First-principles data

Task: estimate the GGA-PBEsol result for BiGaF6 (R-3, no. 148) (lattice parameters set to BiInF6 values) (remark: doubtful: a control may not isolate what it is meant to, or may not be quite as described).
Answer: total (electronic + ionic) dielectric constant 10

Q: What does GGA-PBEsol give for BiSb5O8S (P1, no. 1)?
A: The total (electronic + ionic) dielectric constant is 36.

Task: estimate the GGA-PBEsol result for CdHgC4N4Se3S (P1, no. 1).
Answer: total (electronic + ionic) dielectric constant 6

Q: What does r²SCAN give for Sc3In2GaN6 (P3m1, no. 156)?
A: The total (electronic + ionic) dielectric constant is 13.

Q: What does r²SCAN give for CaMgIn4O8 (Pm, no. 6)?
A: The total (electronic + ionic) dielectric constant is 14.

Task: estimate the GGA-PBEsol result for Sc2Se3 (R-3, no. 148) (remark: doubtful).
Answer: total (electronic + ionic) dielectric constant 24

Q: What does GGA-PBEsol give for RhAsSe (P213, no. 198) (+1.5% biaxial strain in (111), no Poisson relaxation)?
A: The total (electronic + ionic) dielectric constant is 27.

Task: estimate the r²SCAN result for Cd2MgBeS2Se2 (Pm).
Answer: total (electronic + ionic) dielectric constant 9

Task: estimate the r²SCAN result for Na2LiAg3C6 (R32, no. 155).
Answer: total (electronic + ionic) dielectric constant 5

Q: What does r2SCAN+D3(BJ) give for K2TiTeO6 (Fm-3m, no. 225) (lattice parameters set to K2HfTeO6 values)?
A: The total (electronic + ionic) dielectric constant is 225.

Q: What does GGA-PBEsol give for Ca2ThTeS3 (Amm2, no. 38)?
A: The total (electronic + ionic) dielectric constant is 14.

Q: What does r²SCAN give for LaCoH6 (R-3m, no. 166) ((0001) in-plane biaxial strain of -0.5%)?
A: The total (electronic + ionic) dielectric constant is 25.